Calculated properties

| crystal | symmetry | system | functional | remark | result |
|---|---|---|---|---|---|
| orthorhombic Rh3 Si2 Y1 | Imma | r2SCAN-relaxed structure, c < a < b | DFT-PBEsol | - | product ρλ of resistivity and mean free path (constant mean free path, along a) 20.4 ×10⁻¹⁶ Ω m²; product ρλ of resistivity and mean free path (constant mean free path, along b) 59.7 ×10⁻¹⁶ Ω m²; product ρλ of resistivity and mean free path (constant mean free path, along c) 59.1 ×10⁻¹⁶ Ω m²; product ρλ of resistivity and mean free path (constant mean free path, from the conductivity's mean over directions) 36.3 ×10⁻¹⁶ Ω m² |
| tetragonal Ir1 Zr2 | I4/mcm | r2SCAN lattice parameters and atomic positions | DFT-PBEsol | the lattice has imaginary phonons at 295 K in one or more functionals | product ρλ of resistivity and mean free path (constant mean free path, along a) 14.5 ×10⁻¹⁶ Ω m²; product ρλ of resistivity and mean free path (constant mean free path, along c) 12.8 ×10⁻¹⁶ Ω m²; product ρλ of resistivity and mean free path (constant mean free path, from the conductivity's mean over directions) 13.9 ×10⁻¹⁶ Ω m² |
| tetragonal B2 Mo5 Si1 | I4/mcm | r2SCAN lattice parameters and atomic positions | DFT-PBEsol | - | product ρλ of resistivity and mean free path (constant mean free path, along a) 11.0 ×10⁻¹⁶ Ω m²; product ρλ of resistivity and mean free path (constant mean free path, along c) 8.70 ×10⁻¹⁶ Ω m²; product ρλ of resistivity and mean free path (constant mean free path, from the conductivity's mean over directions) 10.1 ×10⁻¹⁶ Ω m² |
| tetragonal P2 Rh3 | P-4m2 | r2SCAN lattice parameters and atomic positions | DFT-r2SCAN | the lattice has imaginary phonons at 295 K in one or more functionals | product ρλ of resistivity and mean free path (constant mean free path, along a) 16.5 ×10⁻¹⁶ Ω m²; product ρλ of resistivity and mean free path (constant mean free path, along c) 13.5 ×10⁻¹⁶ Ω m²; product ρλ of resistivity and mean free path (constant mean free path, from the conductivity's mean over directions) 15.4 ×10⁻¹⁶ Ω m² |
| HfMo2 | P63/mmc | r2SCAN structure | DFT-r2SCAN | - | product ρλ of resistivity and mean free path (constant mean free path, along a) 14.2 ×10⁻¹⁶ Ω m²; product ρλ of resistivity and mean free path (constant mean free path, along c) 16.9 ×10⁻¹⁶ Ω m²; product ρλ of resistivity and mean free path (constant mean free path, from the conductivity's mean over directions) 15.0 ×10⁻¹⁶ Ω m² |
| orthorhombic Sb2 Sr1 Zn1 | Pnma | relaxed using the r2SCAN functional, b the shortest axis and a the longest | DFT-r2SCAN | without dispersion, so weakly bound layers or chains may lie too far apart; its Fermi surface is small, so slight doping could change this greatly | product ρλ of resistivity and mean free path (constant mean free path, along a) 424 ×10⁻¹⁶ Ω m²; product ρλ of resistivity and mean free path (constant mean free path, along b) 339 ×10⁻¹⁶ Ω m²; product ρλ of resistivity and mean free path (constant mean free path, along c) 415 ×10⁻¹⁶ Ω m²; product ρλ of resistivity and mean free path (constant mean free path, from the conductivity's mean over directions) 389 ×10⁻¹⁶ Ω m² |
| CaAg | Cmcm | - | DFT-r2SCAN | not checked against measurements | product ρλ of resistivity and mean free path (constant mean free path, along a) 17.7 ×10⁻¹⁶ Ω m²; product ρλ of resistivity and mean free path (constant mean free path, along b) 15.5 ×10⁻¹⁶ Ω m²; product ρλ of resistivity and mean free path (constant mean free path, along c) 10.1 ×10⁻¹⁶ Ω m²; product ρλ of resistivity and mean free path (constant mean free path, averaged over directions) 13.6 ×10⁻¹⁶ Ω m² |
| A15 Mo3Si | - | r2SCAN lattice parameters and atomic positions | r2SCAN + SOC | - | product ρλ of resistivity and mean free path (constant mean free path) 9.72 ×10⁻¹⁶ Ω m² |
| D022 Al3Nb | - | D0_22 structure | RPBE | not checked against measurements | product ρλ of resistivity and mean free path (constant mean free path, along a) 83.9 ×10⁻¹⁶ Ω m²; product ρλ of resistivity and mean free path (constant mean free path, along c) 57.5 ×10⁻¹⁶ Ω m²; product ρλ of resistivity and mean free path (constant mean free path, averaged over directions) 72.8 ×10⁻¹⁶ Ω m² |
| orthorhombic Lu2 Pt1 | Pnma | r2SCAN-relaxed structure, b < a < c | DFT-r2SCAN | - | product ρλ of resistivity and mean free path (constant mean free path, along a) 41.2 ×10⁻¹⁶ Ω m²; product ρλ of resistivity and mean free path (constant mean free path, along b) 15.2 ×10⁻¹⁶ Ω m²; product ρλ of resistivity and mean free path (constant mean free path, along c) 22.6 ×10⁻¹⁶ Ω m²; product ρλ of resistivity and mean free path (constant mean free path, from the conductivity's mean over directions) 22.3 ×10⁻¹⁶ Ω m² |
| La3RuI3 | P21/m | r2SCAN structure, axes b < a < c | DFT-r2SCAN | without dispersion, so weakly bound layers or chains may lie too far apart; its Fermi surface is small, so slight doping could change this greatly; it has a gap, or nearly one, in some functional, so may be no metal | product ρλ of resistivity and mean free path (constant mean free path, from the conductivity's mean over directions) 222 ×10⁻¹⁶ Ω m² |
| orthorhombic Au1 Ca1 In1 | Pnma | r2SCAN-relaxed structure, b < a < c | DFT-HSE06 | - | product ρλ of resistivity and mean free path (constant mean free path, along a) 32.1 ×10⁻¹⁶ Ω m²; product ρλ of resistivity and mean free path (constant mean free path, along b) 17.5 ×10⁻¹⁶ Ω m²; product ρλ of resistivity and mean free path (constant mean free path, along c) 19.8 ×10⁻¹⁶ Ω m²; product ρλ of resistivity and mean free path (constant mean free path, from the conductivity's mean over directions) 21.6 ×10⁻¹⁶ Ω m² |